formula  space group  method  result
monoclinic La3NTe3  C2/m  r2SCAN+rVV10  density-of-states mass of conduction electrons 1.0 m_e; effective density of states in the conduction band at 300 K 2.6e+19 per cm³; gap to the next-higher conduction band 0.00 eV; hole effective mass 1.0 m_e; hole DOS mass mdh 1.0 m_e; Nv at 300 K 2.6e+19 per cm³
Cs3KTe4  Immm  r2SCAN+rVV10  density-of-states mass of conduction electrons 1.6 m_e; effective density of states in the conduction band at 300 K 5e+19 per cm³; gap to the next-higher conduction band 0.23 eV; hole effective mass 2.2 m_e; hole DOS mass mdh 2.4 m_e; Nv at 300 K 9.1e+19 per cm³
monoclinic Fe2(C2O4)(HPO4)2·4H2O  P21/c  r2SCAN+U+rVV10  density-of-states mass of conduction electrons 31 m_e; effective density of states in the conduction band at 300 K 4.4e+21 per cm³; energy separation to the next conduction band of the same spin 0.00 eV; hole effective mass 9.5 m_e; hole DOS mass mdh 10 m_e; Nv at 300 K 8.3e+20 per cm³
monoclinic MgP3O9  Cc  r2SCAN meta-GGA  density-of-states mass of conduction electrons 8.1 m_e; effective density of states in the conduction band at 300 K 5.8e+20 per cm³; energy separation to the next conduction band of the same spin 0.00 eV; hole effective mass 27 m_e; hole DOS mass mdh 13 m_e; Nv at 300 K 1.2e+21 per cm³
K2CeSnSe4  P2/m  r2SCAN+rVV10  density-of-states mass of conduction electrons 30 m_e; effective density of states in the conduction band at 300 K 4.2e+21 per cm³; energy separation to the next conduction band of the same spin 0.00 eV; hole effective mass 1.4 m_e; hole DOS mass mdh 2.7 m_e; Nv at 300 K 1.1e+20 per cm³
CuZnGe2O6  C2/c  r2SCAN meta-GGA  density-of-states mass of conduction electrons 8.1 m_e; effective density of states in the conduction band at 300 K 5.8e+20 per cm³; energy separation to the next conduction band of the same spin 1.15 eV; hole effective mass 4.6 m_e; hole DOS mass mdh 5.1 m_e; Nv at 300 K 2.9e+20 per cm³
rhombohedral RbAg2InBr6  R3  r2SCAN+rVV10  density-of-states mass of conduction electrons 0.35 m_e; effective density of states in the conduction band at 300 K 5.3e+18 per cm³; gap to the next-higher conduction band 1.65 eV; hole effective mass 1.7 m_e; hole DOS mass mdh 6.4 m_e; Nv at 300 K 4e+20 per cm³
CsKPH  P3m1  r2SCAN+rVV10  density-of-states mass of conduction electrons 0.35 m_e; effective density of states in the conduction band at 300 K 5.3e+18 per cm³; gap to the next-higher conduction band 1.30 eV; hole effective mass 2.1 m_e; hole DOS mass mdh 3.5 m_e; Nv at 300 K 1.6e+20 per cm³